Calculated properties

HSE12s gives Zr2SnS5Se [P3m1] (pressurized to 1 GPa) a calculated band gap E_g of 1.1 eV.
HSE predicts that RbK2InCl4 [P2/m] has a calculated band gap E_g of 4.4 eV.